Computed values

We ran ωB97M-V//ωB97X-D3(BJ) on the gas-phase dissociation Nb(SiMe3)Cl4⁻ → Nb(SiMe3)Cl3 + Cl⁻ (remark: not checked against measurements) and found that its dissociation energy D_0 is 2.47 eV.

When a defect pair of the carbon vacancy and a boron-for-carbon substitution in 3C-silicon carbide (3C polytype, charge +1, Cs symmetry, atom: the defect's B, with 4 Si as neighbours) is calculated with RPBE at r²SCAN's lattice, the Einstein wavenumber ν̃_E in the stiffest direction with the remaining atoms held fixed is 833 cm⁻¹.